Computed values

With HSE06+BSE, we obtain for alpha-BeCl2 (Ibam) a binding energy of the lowest direct exciton of 1.092 eV, an energy of the lowest bright exciton of 7.098 eV and a refractive index at 589 nm with excitons of 1.798. In the lab, BeCl2 (phase not stated) shows a refractive index of 1.719 (293 K).
With DFT (r2SCAN), we obtain for Na3ReO4 (sodium rhenium oxide) (No. 121) a mean electron mass of 2.77 m_e.
With PET-OMat-S (machine-learned potential), we obtain for Ta3HfW2 (P4/mmm) a volume of 18.1 Å³/atom.
Calculations on AlTeAt (No. 2) with HSE06+D3(BJ) yield a calculated band gap of 1.87 eV.
With HSEsol, we obtain for MgPtPdAl intermetallic (No. 216) a volume of 14.5 Å³/atom.
Calculations on Ga4AlN4Sb (Imm2) with PET-MAD-S 1.6 (machine-learned potential) yield an elastic Debye temperature of 510.8 K.
Calculations on MgSn2Sb2 (magnesium tin antimonide) (No. 36) with DFT (r2SCAN) yield a lowest optical phonon at the zone centre (negative if imaginary) of 32.03 cm⁻¹.
Calculations on B2 MnNi (No. 221) (ε_[111] = +1.5%, uniaxial) with DFT (r2SCAN) yield a lattice constant a of 2.932 Å, a density of 7.486 g/cm³, a mean distance to the nearest neighbour of 2.529 Å, a shortest distance from Mn to its first shell of neighbours of 2.529 Å, a longest distance from Mn to its first shell of neighbours of 2.569 Å and a mean transverse strain of -0.259 %. Experimentally, unstrained MnNi (β, cubic, Pm-3m) has a = 2.97 Å (powder, precipitate isolated from aged Fe-Ni-Mn martensite, X-ray diffraction).